{"compound": "Bi4AlGa3O12", "space_group": "P2", "method": "mBEEF", "remark": "doubtful: it includes the strain energy of another functional's geometry", "enthalpy of mixing ΔH_mix from the Pcca end members BiGaO3 and BiAlO3 [meV per atom]": 1.763}